{"compound": "LaAlO₃ with the perovskite structure", "system": "(110) thin film, -2% in-plane biaxial strain, Imma symmetry", "method": "r2SCAN+rVV10", "remark": "not checked against measurements", "strain energy referenced to the fully relaxed, stress-free cell [meV per formula unit]": 60.0, "mean of the two in-plane principal stresses (tension taken as positive) [GPa]": -9.6}
{"compound": "InGaZnO₄ quenched into the amorphous state at 270 K ps⁻¹", "system": "O atom (bonded to 2 In and 1 Ga; 3.17 Å from the defect) at an O vacancy holding one H (charge -1; as H on metal; the missing O was bonded to 2 In and 1 Ga; nearest metals In at 1.8 Å, Ga at 2.1 Å, In at 2.4 Å, In at 3.5 Å and Ga at 3.5 Å)", "method": "HSE06 on r2SCAN geometries", "remark": "such values missed their lab check; a learned potential made the glass; it may ionize in a larger cell; metals trap two of the electrons, and in HSE06 such forms are almost never as stable as charge +1", "oxygen-17 quadrupolar coupling C_Q [MHz]": 4.84}
{"compound": "CF₂⁻ + F dissociation channel of electron attachment to an isolated CF₃ molecule", "method": "CCSD(T)//ωB97X-D3(BJ)", "remark": "not checked against measurements", "thermodynamic threshold (T = 0 K) [eV]": 3.41}
{"compound": "Zr at an Al site of the [11̄0] Σ9 (221) symmetric tilt grain boundary in NiAl with the CsCl structure", "system": "Al-site substitution, d = 2.2 Å from the GB plane, GB area per solute 0.74 nm²", "method": "r2SCAN", "remark": "not checked against measurements", "segregation energy E_seg (zero: solute substituting in bulk NiAl, negative: bound) [eV]": -1.07}
{"compound": "gaseous ZrCp2Cl2", "system": "name: dichlorobis(cyclopentadienyl)zirconium", "method": "binary-encounter-Bethe (BEB) theory on Hartree-Fock orbitals with an ωB97M-V threshold", "remark": "not checked against measurements; Hartree-Fock's electronic state may differ from DFT's", "maximum total electron ionization cross section σ_max [Å²]": 30.7, "electron energy at the ionization cross section maximum [eV]": 74}
{"compound": "B2 PdSc", "system": "structure optimized with r2SCAN", "method": "r2SCAN + Boltzmann transport with a constant mean free path", "remark": "not checked against measurements", "orbital magnetoresistance with the field perpendicular to the current (three-axis average, field × mean free path = 100 T nm) [%]": 0.47, "orbital magnetoresistance with the field perpendicular to the current (three-axis average, field × mean free path = 1000 T nm) [%]": 14, "ordinary (orbital) longitudinal magnetoresistance averaged over three axes at a field–mean-free-path product of 100 T nm [%]": 0.34, "ordinary (orbital) longitudinal magnetoresistance averaged over three axes at a field–mean-free-path product of 1000 T nm [%]": 8.9}
{"compound": "pristine (1̄11) facet of m-HfO₂", "system": "C atom (bonded to O and 2 C) of intact adsorbed hexafluoroacetylacetone (enol), adsorbate coverage of 0.76 per nm²", "method": "r2SCAN ΔSCF on r2SCAN+rVV10 geometries", "remark": "not checked against measurements; at best metastable, as a reacted form is lower", "change in carbon 1s binding energy from that of carbon bonded to O and 2 C in gaseous hexafluoroacetylacetone at heavy-atom distances of 1.23, 1.43 and 1.54 Å [eV]": -2.22, "initial-state part of the C 1s shift (relative to C bonded to O and 2 C in gaseous Hhfac, 1.23, 1.43 and 1.54 Å from its heavy neighbours) [eV]": -0.88, "final-state (screening) part of the C 1s shift (relative to C bonded to O and 2 C in gaseous Hhfac, 1.23, 1.43 and 1.54 Å from its heavy neighbours) [eV]": -1.34}
{"compound": "gaseous IrH(SiH3)Cl(CO)3", "method": "ωB97X-D3(BJ)", "dipole moment μ [D]": 4.16}
{"compound": "polar orthorhombic (Pca21) ZrO2 with Se on 1.56% of the anion sites", "system": "fully relaxed Zr₃₂O₆₃Se supercell", "method": "r2SCAN", "average clamped static dielectric constant": 26.8, "ε11^S (static, a = long axis)": 22.9, "clamped static relative permittivity along b": 29.0, "static dielectric constant parallel to the polarization axis c at constant strain": 28.5}
{"compound": "fluorinated α-Al₂O₃(0001), θ(F) = 15.3 nm⁻²", "system": "reaction Al* + DME(g) → Al(DME)* (DME = 1,2-dimethoxyethane) at a top Al atom (originally bonded to 3 O and 3 F), A = 1.37 nm² per surface cell", "method": "rev-vdW-DF2//r2SCAN+rVV10", "remark": "not checked against measurements; a state may be metastable", "reaction energy ΔE for taking up the ligand [eV]": 0.20}
{"compound": "individual C atom on an uncovered GaN(101̄0) substrate", "method": "transition-state theory on r2SCAN+rVV10", "remark": "this method missed its lab check on barriers; the adatom is metastable, as it's lower once it enters or rearranges the surface; the prefactor is assumed, and may be tenfold off", "Γ_hop per path in the easiest direction at 25 °C [s⁻¹]": 3.4e-34, "Γ_hop per path in the easiest direction at 100 °C [s⁻¹]": 6.7e-25, "Γ_hop per path in the easiest direction at 250 °C [s⁻¹]": 2.7e-14, "Γ_hop per path in the easiest direction at 400 °C [s⁻¹]": 2.1e-08}
{"compound": "reaction S(O)₂(OH)(OOH) + GeH₂(SiH₃)₂ → H₂SO₄ + GeH₂(SiH₃)(OSiH₃) in aqueous solution", "system": "undissociated species, c = 1 mol/L, pure H2O as implicit solvent only", "method": "ωB97M-V/C-PCM//B3LYP-D4", "remark": "checked against only a few measurements", "ΔG_rxn at 25 °C [kJ mol⁻¹]": -437.7}
{"compound": "B-Nb2O5", "space_group": "C2/c", "system": "Ge on Nb's site", "method": "HSE06", "remark": "a charge may not be stable; not checked against measurements", "emission bandwidth at room temperature for electron capture by a center of charge 0 [eV]": 0.78}
{"compound": "the gas-phase dissociation SrBr2 → SrBr + Br", "method": "r2SCAN-D4//ωB97X-D3(BJ)", "remark": "not checked against measurements", "bond dissociation energy (BDE) at 0 K [eV]": 4.37}
{"compound": "amorphous SiO₂ surface bearing 4.1 OH groups per nm²", "system": "reaction O-H* + TiCl4 → O-TiCl3* + HCl at a full inhibitor layer of acetic acid (bound by AcOH + OH* → C2H3O2* + H2O; 3.4 per nm²), less one molecule per cell,, slab cell with a surface area of 1.45 nm²", "method": "r2SCAN+rVV10", "remark": "not checked against measurements; one patch of a glass that a learned potential made; the slab has a lower form", "ΔE‡ relative to the separated reactants [eV]": 0.10, "reaction barrier from the adsorbed state [eV]": 0.96, "energy change of reaction from isolated reactants to adsorbed products [eV]": -0.50, "reaction energy from the separated reactants to the separated products [eV]": -0.09}
{"compound": "gas-phase reaction Mo(Me-amd)3 + NH3 → Mo(NH2)(Me-amd)2 + HMe-amd", "system": "Me-amd: N,N'-dimethylacetamidinato", "method": "PBE0-D3(BJ)", "magnitude of the imaginary vibrational frequency at the first-order saddle point [1/cm]": 917, "r‡(N···H), breaking [Å]": 1.321, "r‡(Mo···N), breaking [Å]": 3.262, "dTS(N-H), forming bond [Å]": 1.239, "dTS(Mo-N), forming bond [Å]": 2.160}
{"compound": "WSi2", "system": "step along [3-31] on the (110) surface, C11b structure, unreconstructed, one layer high, from the vicinal (3 2 -3) surface with terraces 5.7 Å wide, for the W atom with 9 neighbours within 3.13 Å", "method": "PBEsol", "displacement Δz from the ideal bulk site along the outward normal of the vicinal surface [Å]": -0.03, "mean bond strain with respect to the bulk crystal [%]": -0.4, "occupied d-band center relative to the Fermi level [eV]": -2.66}
{"compound": "ferroelectric Pca2_1 HfO₂(001) film sandwiched between V(110) electrodes under short-circuit conditions", "system": "8 cation planes thick, bcc V strained to fit the film, abrupt single-domain model, polarization counted from cubic fluorite, at the interface that the polarization points toward", "method": "r2SCAN+rVV10", "remark": "not checked against measurements", "areal density of O(film)–V(electrode) contacts [per nm²]": 19.1, "length of the shortest contact between oxygen in the film and vanadium in the electrode [Å]": 1.91, "avg. contact length, film O to electrode V [Å]": 2.10, "areal density of Hf(film)–V(electrode) contacts [per nm²]": 34.4, "length of the shortest contact between hafnium in the film and vanadium in the electrode [Å]": 2.61, "avg. contact length, film Hf to electrode V [Å]": 3.22}
{"compound": "bare TiN(100) substrate compared with an amorphous Si₃N₄ substrate exposing 4.3 NH₂ and 4.3 NH sites per nm²", "system": "initial uptake of bis(ethylcyclopentadienyl)ruthenium after the inhibitor aniline (100 Pa; a full layer wherever it stays), precursor gas at 10 Pa", "method": "transition-state theory on optB88-vdW//r2SCAN+rVV10 (no better than guessing on published processes)", "remark": "r2SCAN+rVV10 missed its lab check on sticking probabilities; first steps on ideal surfaces, not a film's selectivity; one patch of a glass that a learned potential made; the slab has a lower form; this approach missed its lab check on selectivity; uptake on Si3N4 is rough; uptake on TiN(100) may be too low", "decades of uptake selectivity, TiN(100) over Si₃N₄, at 150 °C": -10.7, "decades of uptake selectivity, TiN(100) over Si₃N₄, at 250 °C": -8.5, "decades of uptake selectivity, TiN(100) over Si₃N₄, at 350 °C": -7.1}
{"compound": "Ge_P point defect in unsupported 1L black phosphorus", "method": "r2SCAN+rVV10 with spin–orbit coupling", "remark": "such values missed their lab check", "trap level Et − Ev (0/-1) [eV]": 0.58, "trap depth Ec − Et (0/-1) [eV]": 0.45, "absolute (0/-1) transition level (vacuum level = 0) [eV]": -4.61}
{"compound": "the aqueous equilibrium [Ga(HO2)2(H2O)4]⁺ + HO2⁻ ⇌ [Ga(HO2)3(H2O)2] + 2 H2O", "system": "ligand, in any protonation state: peroxide", "method": "DLPNO-CCSD(T)/CBS//B3LYP-D4 plus ωB97M-V/SMD solvation with no outer waters", "remark": "the same calculation in ωB97M-V/SMD missed its lab check; the method's mean absolute error on like measurements is 9.5 log units", "log10 of the complex formation constant at 25 °C": 18.8}
{"compound": "pristine Cu(111)", "system": "ordered monolayer of the carboxylic acid C11H5F17O2 (R-COOH → RCOO* + ½ H2, R = 1H,1H,2H,2H-perfluorodecyl), 3.04 molecules/nm², 1 per cell", "method": "optB88-vdW on rev-vdW-DF2 geometries", "remark": "not checked against measurements; noisy by about 0.05 eV", "substrate workfunction (WF) before SAM deposition [eV]": 5.06}
{"compound": "amorphous Zn2SiO4", "system": "reaction Si-O + H2O → Si-OH + H-O of one molecule with one Si-O bond, at one 1.6 Å bond picked for a low transition state, with the attacked Si bonded to 4 O, and the leaving O to 1 Si and 1 Zn at an angle of 109° to the bond, in the product", "method": "r2SCAN+rVV10", "remark": "a learned potential made the glass; other bonds change too", "Bader effective charge of the Si being attacked [e]": 3.23, "atoms-in-molecules (AIM) net charge of the leaving oxygen [e]": -1.29, "q_Bader(O of the molecule) [e]": -1.46, "Bader charge on the transferred H atom [e]": 0.64}
{"compound": "cubic BAs", "space_group": "F4̄3m", "system": "O incorporated on the As sublattice, defect charge -1, 2S = 2, O in a relaxed off-centre position, phonon-carrier scattering not included", "method": "r2SCAN + T-matrix and Boltzmann transport", "remark": "this method missed its lab check on dopants that give free carriers; leaves out scattering by the defect's spin or reorientation", "n_defect for a 10% reduction in κL at room temperature [cm^-3]": 3.6e+17, "n_defect for a 50% reduction in κL at room temperature [cm^-3]": 3.7e+18}